Computed values

HfCd7Sb16 (I222), (010) surface / r²SCAN+rVV10 / surface energy: 0.4 J/m²